| Crystal | Symmetry | Case | Method | Remark | Result |
|---|---|---|---|---|---|
| amorphous MoO₃ slab with a surface OH density of 4.1 per nm², modeling the native oxide on molybdenum | - | bis(acetylacetonato)dicarbonylruthenium adsorbed, 1.46 nm² cell, gas at 10 Pa | transition-state theory on HSE06-D3(BJ)//r²SCAN+rVV10 | not checked against measurements; one patch of a glass that a learned potential made | log10 θ_eq of the intact molecule at 250 °C, neglecting reactions -4.4 |
| lanthanum palladium silicide (LaPd₂Si₂) | I4/mmm, no. 139 | - | DFT (r2SCAN) | not checked against measurements | product of bulk resistivity and electron mean free path for current along a, with constant mean free path 15.4 ×10⁻¹⁶ Ω m²; ρ₀λ product along c (constant mean free path approximation) 8.58 ×10⁻¹⁶ Ω m²; product of bulk resistivity and electron mean free path, averaged over current directions, with constant mean free path 12.2 ×10⁻¹⁶ Ω m² |
| asymmetric 38.8° grain boundary (-8 -11 10)/(16 -5 -2) (Σ95) in fcc Rh | - | - | DFT (r2SCAN) | not checked against measurements; a lower structure may exist | grain boundary formation energy 1.64 J/m^2 |
| surface reaction BHN(CH₃)₂_ads → N(CH₃)₂_ads + BH_ads over W(110) | - | - | optB88-vdW//rev-vdW-DF2 | the same calculation in rev-vdW-DF2 missed its lab check | transition-state energy relative to the adsorbed reactant 1.23 eV |